First-principles data

DFT-HSE06 predicts that a (11-20)-oriented rhombohedral MgHgS2 surface (R-3m) (5.9 Å thick film) has a calculated band gap of 2.85 eV.
DFT-PBEsol gives a (11-20)-oriented hexagonal SrIn2N2 surface (P6_3/mmc) (3.5 Å thick film) a calculated band gap of 0.74 eV.
DFT-HSE06 predicts that a (110)-oriented tetragonal Fe3Pd5 surface (P4/mmm) (7.6 Å thick film) has a calculated band gap of 0.00 eV.
DFT-PBEsol predicts that the (100) surface of Cs3VO2S2 (Imm2) (6.5 Å film) has a calculated band gap of 2.53 eV.
DFT-HSE06 predicts that a (100)-oriented tetragonal Ba3LaO4 surface (I4/mmm) (8.0 Å thick film) has a calculated band gap of 0.00 eV.
evGW0@r2SCAN predicts that triclinic Ir3RhP8 (P1) has a calculated band gap of 1.26 eV.
DFT-r2SCAN gives a (110)-cut slab of VWFe2 (around 8 angstroms thick, outermost iron swapped out for nickel) a calculated band gap of 0.00 eV.
DFT-HSE06 predicts that a (100)-oriented tetragonal Cs2MoOBr5 surface (I4mm) (11.2 Å thick film) has a calculated band gap of 2.37 eV.
As measured, Co3Si (phase not stated) has a band gap of 0 eV (metallic, no gap). HSEsol gives orthorhombic Co3Si (Pmmn) a calculated band gap of 0.00 eV.
r2SCAN+D3(BJ)-ATM gives a two-dimensional crystal of monoclinic PdNb2Te6 (C2/m) (thickness 1 layer) a calculated band gap of 0.00 eV.
HISS predicts that a (010)-oriented monoclinic Sr2LuNbO6 surface (P2_1/c) (5.8 Å thick film) has a calculated band gap of 4.93 eV.
DD-RSH-CAM gives tetragonal Y4Cu4O4Se3S (I4mm) a calculated band gap of 3.04 eV.
LAK predicts that cubic MgS2 (Pa-3) has a calculated band gap of 3.24 eV.
GAM predicts that the (10-10) surface of Sc3RuPt2 (P-3m1) (15.8 Å film) has a calculated band gap of 0.00 eV.
DFT-PBEsol predicts that a (11-20)-oriented trigonal Co2Pd3Ni surface (P3m1) (7.9 Å thick film) has a calculated band gap of 0.00 eV.
DFT-HSE06 gives a (110)-oriented tetragonal NbPd2 surface (I4/mmm) (4.7 Å thick film) a calculated band gap of 0.00 eV.